compound, symmetry, system, functional, result
SrAg2F4, R-3m, -, r2SCAN+rVV10, density 5.45 g/cm³; energy above competing phases 74 meV/atom; cohesive energy 4.11 eV/atom
LaRhB, #12, -, r²SCAN, volume 17.7 Å³/atom
Cs2CoO3, Cmcm, -, r²SCAN, magnetic moment 0.00 μB/atom
Sr₃V₄O₁₂, #229, -, r²SCAN, shear modulus 132 GPa; Young's modulus 326 GPa
AlV2O4, I41md, -, r2SCANh, largest atomic moment 1.81 μB; magnetisation 0.00 T; lead of parallel spins over the best other order -229 meV per magnetic atom
YCu2Si, Cmcm, -, r²SCAN, volume 16.8 Å³/atom
BaPbZr₂O₆, #44, -, r²SCAN, shear modulus 74 GPa; Young's modulus 188 GPa
MnCoRhAs (331), #216, -, r²SCAN, surface energy 1.45 J/m2
Mn₃CoIr₄, #164, -, r²SCAN, bulk modulus 219 GPa
TaMoCo₄ZnGa, #123, "double counting: fixed, bands: pbesol, kelvin: 600", "PBEsol+DMFT at 600 K with a fixed double counting, paramagnetic", "paramagnet's gap by DMFT 0.0 eV; mass enhancement by DMFT 1.92; electronic heat capacity coefficient γ by DMFT, per formula unit 61.3 mJ/(mol K²); paramagnet's largest lasting local moment along one axis by DMFT 0.54 μB; largest instantaneous local moment along one axis by DMFT 1.76 μB"
SnIrS₄, #12, -, r2SCAN+rVV10, density 4.93 g/cm³; energy above competing phases 149 meV/atom; cohesive energy 4.27 eV/atom
V₃Mn₄Ga, #229, -, BEEF-vdW, volume 12.2 Å³/atom
W₁₇Sb₈, #164, ISPIN = 1, r2SCAN+rVV10, volume 20.3 Å³/atom
CaGeBi₂ (110), #122, -, r2SCAN+rVV10, surface energy 0.33 J/m2
Nb₇Ge₃, #140, -, r²SCAN, volume 17.2 Å³/atom
Ni₉Ge (121), #83, -, r²SCAN, surface energy 1.90 J/m2